{"formula": "antifluorite Na2Te", "xc": "PET-OMat-S (machine-learned potential)", "shear modulus (Hill average) [GPa]": 9.25, "Young's modulus (Hill average) [GPa]": 24.02, "elastic constant C11 [GPa]": 31.38, "elastic constant C12 [GPa]": 14.01, "elastic constant C44 [GPa]": 9.65, "Poisson's ratio (Hill average)": 0.298}
{"formula": "Zn2CdSeTe2", "sg": "Cm", "xc": "DFT-PBEsol", "shear modulus (Hill average) [GPa]": 20.92, "Young's modulus (Hill average) [GPa]": 55.14, "Poisson's ratio (Hill average)": 0.318, "longitudinal speed of sound in a polycrystal [km/s]": 3.694, "transverse speed of sound in a polycrystal [km/s]": 1.908}
{"formula": "Cu3S2Se", "sg": "P3m1", "case": "3 GPa", "xc": "PET-OMat-S (machine-learned potential)", "shear modulus (Hill average) [GPa]": 9.40, "Young's modulus (Hill average) [GPa]": 27.30, "elastic constant C11 [GPa]": 110.4, "elastic constant C12 [GPa]": 85.97, "elastic constant C13 [GPa]": 81.89, "elastic constant C33 [GPa]": 117.6}
{"formula": "GaIn5As6", "sg": "P31m", "xc": "DFT-r2SCAN", "shear modulus (Hill average) [GPa]": 30.63, "Young's modulus (Hill average) [GPa]": 78.43, "elastic constant C11 [GPa]": 104.0, "elastic constant C12 [GPa]": 42.71, "elastic constant C13 [GPa]": 30.26}